BeZnSi2N4 [P21, monoclinic]
functional: HSE
theoretical direct band gap: 6.04 eV
ρ_calc: 4.16 g/cm³
energy above the convex hull of competing phases: 43 meV/atom